Calculated properties

Li2Te(111) [Fm-3m] on MoTe2(0001) [P6_3/mmc] by r2SCAN+rVV10 with HSE06 band edges → valence offset (film less substrate) 0.240 eV, conduction offset (film less substrate) 1.95 eV
ZrO2(101) [P4_2/nmc] on MgGeN2(100) [Pna2_1], lattice match 2 by r2SCAN+rVV10 with HSE06 band edges → valence offset (film less substrate) -2.23 eV, conduction offset (film less substrate) -0.707 eV
Rh(111)/Li3PO4(110) (lithiophosphate structure) by r2SCAN+rVV10 → spacing 2.21 Å
Pmmn CuTe(001) on I4/mcm Cr5B3(112) by r2SCAN+rVV10 → work of separation 2.36 J/m², shortest distance across 2.52 Å, contact potential -0.560 eV